Calculated properties

When the (1 0 0) facet of Ga2InAs3 (C2) (t_film = 12.3 Å) is calculated with SevenNet-l3i5 (machine-learned potential), the surface energy is 0.48 J/m2. We ran WC on the (11-20) facet of Al2Ga2BAs5 (R3m) (t_film = 7.8 Å) (remark: doubtful: it includes the strain energy of another functional's geometry) and found that its surface energy is 0.65 J/m2. When the (0 1 0) facet of AlGa3InP5 (Cm) (t_film = 7.8 Å) is calculated with HSE, the surface energy is 0.81 J/m2. We ran LDA on the (0 1 0) facet of Cu2AgCa2 (C2/c) (t_film = 5.6 Å) (remark: doubtful: it includes the strain energy of another functional's geometry) and found that its surface energy is 0.91 J/m2. When the (1 0 0) facet of NiCo3Mn4 (I4/mmm) (t_film = 6.0 Å) is calculated with r²SCAN, the surface energy is 2.35 J/m2. We ran r²SCAN on the (11-20) facet of VTiC (R3m) (t_film = 4.5 Å) and found that its surface energy is 3.12 J/m2. When the (0 1 0) facet of Cu2NiTi (P2_1/m) (t_film = 3.8 Å) is calculated with r²SCAN, the surface energy is 1.92 J/m2. We ran rev-vdW-DF2 on the (1 1 0) facet of InRh3Mg2 (P4/mmm) (t_film = 4.4 Å) (remark: doubtful: it includes the strain energy of another functional's geometry) and found that its surface energy is 1.52 J/m2. We ran r²SCAN on the (110) surface of AgBO2 (I-42d) (11.5 Å film) and found that its surface energy is 0.38 J/m2. When the (11-20) facet of K2FrH3 (P-3m1) (t_film = 4.1 Å) is calculated with GGA-PBEsol, the surface energy is 0.21 J/m2. We ran HSE on the (1 1 0) facet of Cu4Pt5W (P4/mmm) (t_film = 5.9 Å) (remark: doubtful: it includes the strain energy of another functional's geometry) and found that its surface energy is 2.11 J/m2. We ran LDA on the (1 1 0) facet of Cr4W (I4/m) (t_film = 4.6 Å) (remark: doubtful: it includes the strain energy of another functional's geometry) and found that its surface energy is 3.79 J/m2. When the (10-11) surface of Ag2Cu3 (R-3m) (9.4 Å film) is calculated with GGA-PBEsol, the surface energy is 1.26 J/m2. We ran LDA on the (0001) facet of GaZn8Au6 (R-3) (t_film = 10.7 Å) (remark: doubtful: it includes the strain energy of another functional's geometry) and found that its surface energy is 1.32 J/m2. When the (1 1 0) facet of In2PBi (I-42d) (t_film = 8.9 Å) is calculated with LDA, the surface energy is 0.54 J/m2. When the (10-10) facet of Ga6LaCa2 (P6/mmm) (t_film = 19.1 Å) is calculated with r²SCAN, the surface energy is 1.26 J/m2. We ran r2SCAN+SOC on the (10-11) facet of PtRu (R-3m) (t_film = 7.0 Å) (remark: doubtful: it includes the strain energy of another functional's geometry) and found that its surface energy is 2.34 J/m2. We ran SevenNet-l3i5 (machine-learned potential) on the (0001) facet of hexagonal CrSi2 (t_film = 12.6 Å) and found that its surface energy is 1.42 J/m2. We ran PET-OMat-S (machine-learned potential) on the (11-20) facet of NiPdPtFe (R3m) (t_film = 5.3 Å) and found that its surface energy is 1.94 J/m2. We ran PET-OMat-S (machine-learned potential) on the (0 0 1) facet of oP10-FeB4 (t_film = 6.0 Å) and found that its surface energy is 2.53 J/m2. We ran HSEsol on the (1 0 1) facet of Sn4Cu (P4/nbm) (t_film = 8.6 Å) (remark: doubtful: it includes the strain energy of another functional's geometry) and found that its surface energy is 0.50 J/m2. When the (1 1 0) facet of AlCuCoRu (F-43m) (t_film = 4.1 Å) is calculated with HSE (remark: doubtful: it includes the strain energy of another functional's geometry), the surface energy is 1.53 J/m2. When the (10-10) surface of Sc2Rh4ZnSn (R-3m) (6.4 Å film) is calculated with optPBE-vdW (remark: doubtful: it includes the strain energy of another functional's geometry), the surface energy is 1.83 J/m2. We ran r²SCAN on the (1 0 1) facet of TiMg (P4/nmm) (t_film = 10.9 Å) and found that its surface energy is 1.47 J/m2. We ran PBEsol+SOC on the (110) surface of TiMn2Sb (Fm-3m) (4.2 Å film) (remark: doubtful) and found that its surface energy is 1.70 J/m2. We ran r2SCAN+D3(BJ)-ATM on the (0 1 0) facet of BiAgBaS3 (P2_1/m) (t_film = 8.2 Å) and found that its surface energy is 0.61 J/m2. We ran HSE on the (0 1 0) facet of GaIrGe2 (Cmcm) (t_film = 12.8 Å) (remark: doubtful: it includes the strain energy of another functional's geometry) and found that its surface energy is 0.95 J/m2. When the (10-10) facet of Fe3Cr3GeAs2 (P-62m) (t_film = 5.1 Å) is calculated with GGA-PBEsol (remark: doubtful), the surface energy is 2.15 J/m2. We ran SevenNet-l3i5 (machine-learned potential) on the (1 1 0) facet of Sc3BC3 (P4/mmm) (t_film = 11.7 Å) and found that its surface energy is 1.12 J/m2. When the (0 1 0) facet of In2RuMg (Cmcm) (t_film = 10.5 Å) is calculated with SG4 (remark: doubtful: it includes the strain energy of another functional's geometry), the surface energy is 0.88 J/m2. We ran r2SCAN+D3(BJ)-ATM on the (11-20) facet of CdMgSeTe (R3m) (t_film = 8.8 Å) (remark: doubtful: it includes the strain energy of another functional's geometry) and found that its surface energy is 0.42 J/m2. We ran MACE-MPA-0 (machine-learned potential) on the (10-10) facet of In3Pt2 (P-3m1) (t_film = 3.9 Å) and found that its surface energy is 0.97 J/m2.